DFT results

[r2SCAN ΔSCF on r2SCAN+rVV10 geometries] dehydrated amorphous SiO₂ surface exposing strained silicon atoms and bearing 1.4 free OH groups per square nanometer, O atom (in C3H5O2; bonded to C) of reacted EtCOOH (split into C3H5O2 (on Si) and H (on O)), θ = 0.69 nm⁻² (remark: its lab check passed, but had no case like this; one small patch, and a learned potential made the glass; the surface is metastable, as it has a lower form; other products may be lower): binding energy Eb of the oxygen 1s level with respect to the vacuum level of the surface without adsorbates (calibrated to one measured line) = 538.02 eV, O 1s CLS relative to the substrate component = -0.15 eV, O 1s XPS shift due to initial-state effects, measured from the substrate's own peak = -0.18 eV, relaxation contribution to the O 1s chemical shift with respect to the substrate peak = 0.03 eV